Simulation summary

Compound & Symmetry & Case & Theory & Remark & Surface energy [J/m²] \\
\hline
AsNbPTa & #8 & (010) facet, 6.7 Å film & GGA-PBEsol & - & 2.7 \\
GeNiZr & #62 & (100) facet, 13.0 Å film & LDA & doubtful: it includes the strain energy of another functional's geometry & 2.5 \\
Al4CuMo & #123 & (101) facet, 16.9 Å film & GGA-PBEsol & - & 1.4 \\
PbSe2Sn & #65 & (001) facet, 15.1 Å film & HISS & doubtful: it includes the strain energy of another functional's geometry & 0.2 \\
Pt2Cu3Al2 & R3m & (11-20) surface, 4.1 Å film & BEEF-vdW & doubtful: it includes the strain energy of another functional's geometry & 1.5 \\
HfN2Zr3 & #38 & (010) facet, 7.6 Å film & r²SCAN & - & 2.2 \\
MoTi2 & #139 & (001) facet, 18.9 Å film & LDA & doubtful: it includes the strain energy of another functional's geometry & 1.7 \\
CaSc4Ga5 & P4/mmm & (110) surface, 7.1 Å film & r²SCAN-L & doubtful: it includes the strain energy of another functional's geometry & 1.0 \\